First-principles data

When a surface O atom (bonded to 2 H and Hf; donating an H bond to Cl, donating an H bond to O; 2.8 Å below the adsorbate-free surface's top heavy atom) beside reacted WCl6 (split into Cl5W (on Hf and O) and Cl (on Hf)) on amorphous HfO2 surface at a coverage of 6.7 OH per nm² (adsorbed at a surface density of 0.84 × 10¹⁴ per cm²) is calculated with r2SCAN on r2SCAN+rVV10 geometries (remark: one small patch, and a learned potential made the glass; other products may be lower), the ground-state Bader charge of O is -1.33 e and the net Bader charge of the core-ionized oxygen atom, core-hole charge included is -0.88 e.